Crystal & System & Theory & Remark & Core-level Cl 2p3/2 binding energy (from the vacuum level of the adsorbate-free surface, calibrated to one measured line) [eV] \\
\hline
hydroxylated monoclinic HfO2(-111), with 2.3 terminal OH and 2.3 bridging OH per nm² & Cl atom (bonded to S, and to Hf of the surface) of intact adsorbed SOCl2, coverage 0.76 per nm² & HSE06 ΔSCF on r2SCAN+rVV10 geometries & its lab check passed, but had no case like this; partly dissociated, with a bond stretched by over 18%; at best metastable, as a reacted form is lower & 203.40 \\